Calculated properties

## PbPt2S3Se5Sn, 2D sheet
DFT (PBEsol) results
remark: doubtful
electron affinity: 5.2 eV

## chalcopyrite CuGaS2 (space group I-42d), (110) surface, 7.6 Å film
revPBE results
electron affinity: 3.9 eV

## (100)-oriented GeHfO4 surface (space group I-4m2), 3.9 Å film
HSE06@PBE results
electron affinity: 4.4 eV

## In2GaNAs2 (space group Imm2), (100) surface, 7.8 Å film
DFT (PBE) results
electron affinity: 4.2 eV

## (10-10)-oriented wurtzite HgTe surface (space group P63mc), 12.0 Å film
r²SCAN+D4 results
electron affinity: 4.4 eV
expt.: HgTe (F-43m): electron affinity = 5.5 eV

## (11-20)-oriented InO4ScZn surface (space group R3m), 3.4 Å film
DFT (PBEsol) results
electron affinity: 3.6 eV

## (100)-oriented C5HfSi4 surface (space group I-4), 10.6 Å film
MS2 results
electron affinity: 4.9 eV

## (110)-oriented B1 NY surface, 6.9 Å film
DFT (PBE) results
electron affinity: 1.9 eV

## (001)-oriented θ-Al2O3 surface, 11.0 Å film
DFT (PBE) results
electron affinity: 3.8 eV
expt.: Al2O3 (phase not stated): electron affinity = 1.92 eV

## (100)-oriented In3P2Sb surface (space group I-4m2), 8.6 Å film
DFT (PBEsol) results
electron affinity: 4.0 eV

## (10-10)-oriented wurtzite AlN surface (space group P63mc), 5.4 Å film
DFT (PBEsol) results
electron affinity: 3.2 eV
expt.: AlN (P63mc): electron affinity = 1.9 eV

## (11-20)-oriented Li4SSe surface (space group R-3m), 10.4 Å film
revTPSS results
electron affinity: 2.0 eV

## (11-20)-oriented AlAsInP surface (space group R3m), 16.3 Å film
PBE+D3(BJ) results
electron affinity: 4.0 eV

## (11-20)-oriented As2CaCd2 surface (space group P-3m1), 8.9 Å film
PBE+D3 results
electron affinity: 3.9 eV

## (10-11)-oriented hexagonal O3TiZn surface, 8.4 Å film
DFT (PBEsol) results
electron affinity: 4.0 eV

## In2GaP2As (space group Imm2), (010) surface, 6.1 Å film
HSE06@PBE results
electron affinity: 4.3 eV

## Hg4ZnTe5 (space group I-4m2), (100) surface, 4.6 Å film
DFT-LDA results
electron affinity: 3.8 eV

## Al3BN4, 2D sheet
rVV10 results
electron affinity: 2.6 eV

## (110)-oriented InN3Sc2 surface (space group I4/mmm), 9.2 Å film
DFT (PBE) results
electron affinity: 3.0 eV

## InP, (110) thin film, about 8 Å thick, with Sb for the outermost P
DFT (PBE) results
electron affinity: 3.6 eV

## Al2TeSe, sheet
PBEsol+D3(BJ) results
remark: doubtful
electron affinity: 3.1 eV

## (0001)-oriented α-Ga2O3 surface (space group R-3c), 6.8 Å film
PBE+D3(BJ) results
electron affinity: 4.2 eV
expt.: Ga2O3 (C2/m): electron affinity = 4 eV (approximate)

## (010)-oriented BiGe2SbTe5 surface (space group Cm), 12.1 Å film
DFT-LDA results
electron affinity: 4.3 eV

## (11-20)-oriented GeMgN2 surface (space group R-3m), 5.9 Å film
DFT (PBEsol) results
electron affinity: 3.7 eV